Simulation summary

SnSi2Ge3 in P3m1, -0.5% biaxial strain in the (0001) plane by PET-OMat-S (machine-learned potential) → energy relative to the unstrained cell 0.531 meV/atom, mean in-plane stress, positive in tension -0.697 GPa
Cd4SnSe5 in I4/mmm, +2% uniaxial strain along [110], other dimensions held by PET-MAD-S 1.6 (machine-learned potential) → energy relative to the unstrained cell 2.822 meV/atom, uniaxial stress, positive in tension 1.868 GPa
Zr2PtS6 in P-3m1, +3% uniaxial strain along [1-100], other dimensions held by r2SCAN+D3(BJ) → energy relative to the unstrained cell 9.357 meV/atom, uniaxial stress, positive in tension 4.605 GPa
Cd2HgZnTe4 in P3m1, +4.5% shear strain between [0001] and [11-20] by PET-OMAD-S (machine-learned potential) → energy relative to the unstrained cell 2.585 meV/atom, shear stress 0.565 GPa
BaLaAgS3 in Cmcm, -1.5% uniaxial strain along [001] by MACE-MPA-0 (machine-learned potential) → energy relative to the unstrained cell 1.242 meV/atom, uniaxial stress, positive in tension -0.998 GPa
cobalt diarsenide in P21/c, +1% uniaxial strain along [010], other dimensions held by r²SCAN → energy relative to the unstrained cell 1.591 meV/atom, uniaxial stress, positive in tension 3.293 GPa
rhombohedral aluminum carbide in R-3m, -1% uniaxial strain along [1-100] by r²SCAN → energy relative to the unstrained cell 1.080 meV/atom, uniaxial stress, positive in tension -3.110 GPa
Fe4Al3 in I4/mmm, +1.5% uniaxial strain along [001] by MEAM (force field) → energy relative to the unstrained cell 0.903 meV/atom, uniaxial stress, positive in tension 1.522 GPa